Simulation summary

With DFT-r2SCAN, we obtain for Ca2CoZnO2S2 (P3m1) a strong-absorption onset (α = 10 μm⁻¹) of 3.660 eV, an optical reflectivity at a wavelength of 589 nm of 14.97 %, a refractive index at a wavelength of 589 nm of 2.252, an absorption index k at 589 nm of 0.138, a refractive index at a wavelength of 193 nm of 2.554 and an absorption index k at 193 nm of 1.327.